First-principles data

According to HSE06, MgCdSSe [#25] has a computed direct gap Eg,dir of 2.635 eV.
According to HSE06, ordered Mg0.75Zn0.25O [#65] (under biaxial strain of +2.4% in the (001) plane) has a computed direct gap Eg,dir of 5.011 eV.
According to TPSSh, chalcopyrite AgAlS2 [I-42d] has a computed direct gap Eg,dir of 2.860 eV. Measurements on it find a band gap of 3.13 eV (chalcopyrite).
At the PBEsol level, ordered MgSe0.8Te0.2 [#160] shows a computed direct gap Eg,dir of 1.436 eV.
At the HSE06 level, Sc2InAlN4 [C2/m] (-0.8% uniaxial strain along [100]) shows a computed direct gap Eg,dir of 3.000 eV.
At the DD-r²SCANH level, AlGa2BN4 [#111] (biaxially strained by +1.5% in the (001) plane, cell otherwise fixed) shows a computed direct gap Eg,dir of 4.518 eV.
At the PBE0 level, aluminum nitride ([0001], [1-100] shear strain component = +2.25%) shows a computed direct gap Eg,dir of 6.481 eV. As measured, unstrained AlN (P63mc) has a band gap of 6.0 eV (direct).
According to HSEsol, AlIn2As3 [#186] has a computed direct gap Eg,dir of 0.903 eV.
At the PBE0 level, ordered In0.75Al0.25N [#215] (biaxially strained by +2% in the (001) plane, cell otherwise fixed) shows a computed direct gap Eg,dir of 1.964 eV.
According to HSE06, cadmium telluride (+1.5% strain applied along the [110] axis) has a computed direct gap Eg,dir of 1.462 eV. When unstrained CdTe (F-43m) is measured, the band gap is 1.56 eV (bulk).
At the HISS level, Ge2Si5C [Pmm2] (remark: doubtful) shows a computed direct gap Eg,dir of 0.597 eV.
At the HSE06 level, VBaPO6 [#149] (with the lattice vectors of BaVAsO6) shows a computed direct gap Eg,dir of 2.696 eV.
According to r2SCAN, rubidium hexabromotellurate [#87] has a computed direct gap Eg,dir of 2.510 eV.
At the DD-r²SCANH level, AlNbO4 [Cmmm] (+2% biaxial strain in the (100) plane) shows a computed direct gap Eg,dir of 3.761 eV.
At the HSE06 level, CaSrS2O8 [#164] shows a computed direct gap Eg,dir of 7.138 eV.
At the r2SCAN level, ScGe2InSeS4 [Cm] shows a computed direct gap Eg,dir of 1.292 eV.
At the DD-r²SCANH level, SnZnKRb [#11] (under biaxial strain of +3.6% in the (001) plane) (remark: doubtful: the k-points may have missed a band edge, or a crossing of bands) shows a computed direct gap Eg,dir of 1.227 eV.
At the SG4 level, AlB2N3 [#44] shows a computed direct gap Eg,dir of 3.037 eV.
According to r2SCAN, ordered CdS0.6Se0.4 [#166] has a computed direct gap Eg,dir of 0.539 eV.
According to HSE06, Zn4Cd2SOTe4 [#5] has a computed direct gap Eg,dir of 0.981 eV.
At the r²SCAN+SOC level, HfZnCu2Se4 [#82] shows a computed direct gap Eg,dir of 1.585 eV.
According to r2SCAN, Al2Ga4P3As3 [#115] has a computed direct gap Eg,dir of 1.737 eV.
According to HSE06, AlGaCu2S4 [#82] has a computed direct gap Eg,dir of 2.630 eV.
At the HSE06 level, AlScBiLaO6 [#146] shows a computed direct gap Eg,dir of 4.083 eV and a hole effective mass mh* harmonically averaged over directions of 1.973 m_e.